First-principles data

- intermetallic Rh4Pd2Pt [R-3m, #166]: DFT (r2SCAN) ρ_calc 13.61 g/cm³, energy relative to the most stable decomposition products 12 meV atom⁻¹, E_coh 5.09 eV per atom, N(EF) 1.37 per eV per atom